Computed values

formula & method & remark & further energy gain over its best ordinary site (at a site where it displaces an atom of the sheet, at coarser settings) [eV] \\
\hline
one Si atom on free-standing pristine monolayer 1H-WS2 & r²SCAN+rVV10 & not checked against measurements & 0.84 \\